Task: estimate the r2SCAN-D4//ωB97X-D3(BJ) result for O-atom loss on electron ionization of gaseous CrO2Cl (products: CrOCl⁺ + O + 2 e⁻) (remark: not checked against measurements; the double hybrid and the other functionals disagree; a ground state's spin is unsure).
Answer: thermochemical threshold at 0 K 14.28 eV

Task: estimate the scalar-relativistic PBE0 result for an isolated pair of neutral As and Ag atoms (lowest electronic state found, relative to the separate atoms) (remark: not checked against measurements).
Answer: interaction energy at a separation of 0.8 Å 449.1 eV, interaction energy at a separation of 0.9 Å 282.3 eV, interaction energy at a separation of 1 Å 175.1 eV, interaction energy at a separation of 1.1 Å 108.2 eV, interaction energy at a separation of 1.2 Å 67.29 eV and interaction energy at a separation of 1.3 Å 42.04 eV

Task: estimate the r2SCAN+rVV10 + transition-state theory with a kT/h prefactor result for regular network Al-O bond near the interface of a-InGaZn4O7 with an a-Al2O3 overlayer (0.9 Å into the amorphous Al2O3 from interface 1, total charge 0, reaction: Al-O + H2 → Al-H + H-O) (remark: one path at one site in one model; the reactants have a lower arrangement; not checked against measurements).
Answer: log10 k_f (k_f in s⁻¹, ZPE-corrected) at 125 °C 1.9 and log10 k_f (k_f in s⁻¹, ZPE-corrected) at 400 °C 6.6

Task: estimate the r²SCAN result for Au_Si in beta-SiC (remark: this charge state isn't settled).
Answer: gold Bader net charge at a total defect charge of +2 0.39 e

Q: What does r2SCAN + Boltzmann transport with electron-phonon scattering give for rock salt BiY (#225) (remark: this method missed its lab check on Hall coefficients for a constant mean free path; without dispersion, so weakly bound layers or chains may lie too far apart)?
A: The ordinary low-field Hall coefficient R_H at 295 K (negative for electrons) is 10.5 ×10⁻¹⁰ m³/C and the Hall mobility limited by electron-phonon scattering at T = 295 K is 38 cm² V⁻¹ s⁻¹.

Task: estimate the optB88-vdW//rev-vdW-DF2 result for CO2* on Si-terminated CoSi2(111) (remark: the same calculation in rev-vdW-DF2 missed its lab check on binding energies).
Answer: G_ads (harmonic), 10 Pa, 200 °C 0.59 eV, G_ads (harmonic), 10 Pa, 300 °C 0.84 eV and G_ads (harmonic), 10 Pa, 400 °C 1.10 eV

Task: estimate the B2GP-PLYP-D3(BJ)//ωB97X-D3(BJ) result for the gas-phase ion-pair formation e⁻ + EtPO3H2 → CH3CHP(O)(OH)2⁺ (rearranged) + H⁻ + e⁻ (parent molecule: ethylphosphonic acid) (remark: not checked against measurements).
Answer: thermochemical threshold at 0 K 9.98 eV

Q: What does LDA give for polar orthorhombic (Pca21) ZrO2 with Y on 6.25% of the cation sites and compensating vacancies on 1.56% of the O sites ((001) film at -2% biaxial strain, one quasi-random Zr30Y2O63 cell, single domain, axis 1 the long one and 3 along the polarization as counted from fluorite) (remark: not checked against measurements)?
A: The e31 is 0.05 C/m2, the e32 is -1.94 C/m2, the e15 is 0.11 C/m2 and the e24 is 0.93 C/m2.

Task: estimate the B2GP-PLYP-D3(BJ)//ωB97X-D3(BJ) result for H-atom loss on electron ionization of gaseous ZnHBr (products: ZnBr⁺ + H + 2 e⁻) (remark: not checked against measurements).
Answer: thermochemical threshold at 0 K 11.89 eV

Task: estimate the optB88-vdW//rev-vdW-DF2 result for MoO2I(a) → MoO2(a) + I(a) on the Mo(110) facet (remark: this method puts whole depositions too far uphill; a bond is so stretched that an adsorbate may be little more than its pieces).
Answer: reaction energy with each species adsorbed separately -0.18 eV

Q: What does harmonic transition-state theory on optB88-vdW//rev-vdW-DF2 give for the reaction COOH* → CO* + OH* on Si-terminated tetragonal WSi2(112) (remark: the same calculation in rev-vdW-DF2 missed its lab check on barriers)?
A: The lg(k_fwd/s⁻¹) at 200 °C is 6.5, the lg(k_fwd/s⁻¹) at 300 °C is 7.9, the lg(k_fwd/s⁻¹) at 400 °C is 8.9 and the common logarithm of the rate constant of the back reaction in s⁻¹ per site, at 300 °C and unit coverages is -1.4.

Q: What does r²SCAN give for the C_i-O_i defect pair in Cu (#225) (supercell of 108 sites, pair distance 3.75 Å, 1 shared host neighbour, C with 6 and O with 6 neighbouring Cu)?
A: The relaxation volume difference ΔΩ_rel (pair minus sum of isolated defects) is 0.2 Å³, the max. displacement of a matrix atom is 0.24 Å, the q_Bader(C) is -0.93 e, the d_min(C-Cu) is 1.85 Å, the q_Bader(O) is -1.15 e and the d_min(O-Cu) is 1.89 Å.

Q: What does PBEsol + harmonic transition-state theory on rescaled r2SCAN geometries and vibrations give for F migration by the interstitial mechanism in ZrN (Fm-3m) (remark: not checked against measurements)?
A: The common logarithm of the diffusion constant in m² s⁻¹ at 100 °C is -31.6, the common logarithm of the diffusion constant in m² s⁻¹ at 400 °C is -20.3, the common logarithm of the diffusion constant in m² s⁻¹ at 800 °C is -15.0, the activation energy for diffusion from the Arrhenius slope at 400 °C is 1.88 eV and the base-10 logarithm of the Arrhenius prefactor for diffusion in m²/s at 400 °C is -6.2.

Q: What does r2SCAN+rVV10 give for the reaction Mo(cht)(CO)3 → Mo(cht)(CO)2* + CO* (Mo(cht)(CO)3 = tricarbonyl(cycloheptatriene)molybdenum) on bare (110) face of tungsten (simulation cell cross-section 1.13 nm²) (remark: this method missed its lab check on barriers; the adsorbed molecule has a nearly broken bond)?
A: The transition-state energy relative to the adsorbed state is 0.50 eV.

Task: estimate the r2SCAN+rVV10 result for wurtzite AlN with Zn on 16.7% of the cation sites and Zr on 16.7% of the cation sites (stress-free, one quasi-random Al32Zn8Zr8N48 cell, uniform polarization reversal through the layered hexagonal structure) (remark: this method missed its lab check; real films switch at far lower fields).
Answer: intrinsic coercive field from max. dE/dP along the path, forward switching 21.0 MV/cm and theoretical intrinsic coercivity from the steepest slope of the polarization-reversal path, backward 20.5 MV/cm

Q: What does ωB97M-V//ωB97X-D3(BJ) give for the gas-phase dissociative electron attachment e⁻ + SiMeBr → SiMe⁻ + Br (remark: not checked against measurements)?
A: The thermochemical threshold at 0 K is 3.16 eV.

Q: What does B2GP-PLYP-D3(BJ)//ωB97X-D3(BJ) give for gaseous BMe(AsH3) (name: (arsine)(methyl)boron) (remark: a ground state's spin is unsure)?
A: The E_el(S = 1) − E_el(S = 0) is 0.27 eV.

Q: What does r2SCAN-D4//ωB97X-D3(BJ) give for the gas-phase dissociative ionization e⁻ + TiCp2Cl → TiCp2⁺ + Cl + 2 e⁻ (remark: not checked against measurements)?
A: The thermochemical threshold at 0 K is 10.18 eV.

Q: What does HSE give for Rh4YB4 (#137) (geometry optimized at the r²SCAN level)?
A: The ballistic-limit conductance per cross-sectional area, current crossing the (001) plane is 0.424 ×10¹⁵ S/m², the ballistic-limit conductance per cross-sectional area, current crossing the (100) plane is 0.560 ×10¹⁵ S/m², the ballistic-limit conductance per cross-sectional area, current crossing the (110) plane is 0.536 ×10¹⁵ S/m², the ballistic-limit conductance per cross-sectional area, current crossing the (101) plane is 0.554 ×10¹⁵ S/m² and the ballistic-limit conductance per cross-sectional area, current crossing the (111) plane is 0.550 ×10¹⁵ S/m².

Task: estimate the ωB97M-V//ωB97X-D3(BJ) result for the gas-phase dissociative electron attachment e⁻ + tBuCHO → tBu + HCO⁻ (parent molecule: 2,2-dimethylpropanal) (remark: not checked against measurements).
Answer: thermochemical threshold at 0 K 3.04 eV

Task: estimate the HSE result for Fe_i in 2H-MoS2 (atoms exchanged with reservoirs of the pure elements) (remark: a lower state may be missing; a hybrid suits this metal reservoir poorly; not checked against measurements).
Answer: midgap formation energy 1.36 eV, ground-state defect charge for E_F − E_V = E_g/2 1 e, charge-state +2 formation energy (E_F at the VB maximum) 0.17 eV, charge-state +1 formation energy (E_F at the VB maximum) 0.63 eV and charge-state 0 formation energy (E_F at the VB maximum) 1.86 eV

Q: What does PW6B95-D3(BJ)//ωB97X-D3(BJ) give for the gas-phase ligand-exchange reaction SiHCl3 + Al(C2H5)3 → SiHCl2CH2CH3 + Al(C2H5)2Cl (remark: not checked against measurements)?
A: The 298 K reaction enthalpy is -104.3 kJ mol⁻¹.

Task: estimate the rev-vdW-DF2 with spin-orbit coupling result for a 3-layer WSe2 slab with the stacking sequence AbA BcB AbA (sites labeled bottom to top, uppercase for anions, carriers induced equally by top and bottom gates, Fermi-Dirac occupations at 300 K, frozen geometry, potential in the vacuum above minus that below, each extrapolated to midway between the highest and lowest atoms) (remark: the same calculation in r2SCAN+rVV10 missed its lab check).
Answer: step in electrostatic potential with 3×10¹³ excess electrons per cm² 0.0 mV

Q: What does ωB97M-V//ωB97X-D3(BJ) give for the gas-phase ion-pair formation e⁻ + InMe3(PMe3) → InMe2(PMe3)⁺ + CH3⁻ + e⁻ (remark: not checked against measurements)?
A: The thermochemical threshold at 0 K is 7.55 eV.